{"formula": "gas-phase oxidative addition of GeH4 to Pt(CH3)2(CO) to form PtH(GeH3)(CH3)2(CO)", "xc": "ωB97X-D3(BJ)", "remark": "a species has a lower, rearranged form; the bond is only partly broken in the product", "net atomic charge of Pt in the product from Hirshfeld population analysis [e]": 0.27}